DFT results

low-density a-InGaZnO$_{4}$ model with ρ = 5.53 g·cm⁻³, O atom (bonded to 1 In and 2 Ga; 2.72 Å from the defect) at an O vacancy holding one H (charge -1; as H on metal; the missing O was bonded to 2 In, 1 Ga and 1 Zn; nearest metals Zn at 1.9 Å, Ga at 2.0 Å, In at 2.6 Å, In at 2.8 Å and Ga at 3.2 Å); r2SCAN (remark: not checked against measurements; a learned potential made the glass; metals trap two of the electrons, and in HSE06 such forms are almost never as stable as charge +1; without the cell's charged background, about 0.2 eV higher per unit of positive charge; with the core hole its sign may differ); initial-state O 1s core-level shift (CLS) from the mean O binding energy in the defect-free film 0.60 eV; O 1s BE shift (initial state only, same atom, defective minus pristine) 0.11 eV